Simulation summary

In₂Ga₆Se₅S₃ (P3m1) (ε_biax = -2.25% in the (0001) plane, all other strains zero) was studied in r²SCAN+D3(BJ), where its mean NN distance equals 2.434 Å, its minimum distance from Ga to its nearest neighbors equals 2.350 Å and its maximum first-shell bond length around gallium equals 2.602 Å.
KTlI₂ (P3̄m1) was studied in SevenNet-l3i5 (machine-learned potential), where its frequency of the lowest Γ-point optical mode (negative values denote imaginary frequencies) equals 32.36 cm⁻¹.